Within HSE06 hybrid DFT, the (110) surface of SrCaSi [F-43m] (7.8 Å film) is found to have a surface energy σ of 0.69 J/m2. Ta2RuN3 [P-62m] was studied in HSE06 hybrid DFT, where its electronic DOS in a window of about ±0.2 eV centered on the Fermi energy equals 0.259 states/eV per atom. Co3Mn2Pt3ReV3 [P-1] was studied in r2SCAN meta-GGA (remark: doubtful), where its ν (Hill average) equals 0.255, its polycrystalline longitudinal sound velocity equals 5.097 km/s, its aggregate shear-wave velocity VS equals 2.925 km/s and its Debye temperature from elastic wave velocities equals 407.0 K. Within r2SCAN meta-GGA, the (010) surface of Co5GaMn6 [Cmmm] (film thickness 12.0 Å) is found to have an average nearest-neighbor distance of 2.484 Å, a vertical distance between the film's topmost and bottommost nuclei of 10.32 Å and a separation of the closest pair of atoms of 2.456 Å. O(N) in La4MgN [P-1] (1/6 substitution) was studied in DFT-LDA, where its electronic DOS in a window of about ±0.4 eV centered on the Fermi energy equals 1.010 states/eV per atom. Within r2SCAN meta-GGA, Zn substituting for Cu in YScCu2O4 [P-3m1] (1 in 8) (remark: doubtful: it includes the strain energy of another functional's geometry) is found to have a substitution energy E_sub of 0.96 eV. Within optB86b-vdW, the (110) surface of AgAl3 [P4/nmm] (film thickness 8.1 Å) is found to have an electronic DOS in a window of about ±0.2 eV centered on the Fermi energy of 0.455 states/eV per atom. Within HSE06 hybrid DFT, NbW3 [Immm] is found to have a calculated E_gap of 0.00 eV. Within DFT (PBEsol), Ag(Sn)^{×} in AgBaSn [P4/nmm] (24 atoms per supercell) is found to have an electronic DOS in a window of about ±0.4 eV centered on the Fermi energy of 0.590 states/eV per atom. Within HSE06 hybrid DFT, Se(N) in MnN [Fm-3m] (1/16 substitution) (remark: not the ground state) is found to have an electronic DOS in a window of about ±0.4 eV centered on the Fermi energy of 0.264 states/eV per atom, a DOS spin polarization near EF of 43.72 %, a total spin moment ms of the cell of 60.74 μ_B and a max. atomic spin moment ms of 3.618 μ_B. AsPRu2Y [Fmm2] was studied in HISS+SOC, where its calculated E_gap equals 0.00 eV. Within r2SCAN meta-GGA, Li(Au) in AuNb6Ru [Pm-3] (1/4 substitution) is found to have a substitution energy E_sub of 2.01 eV.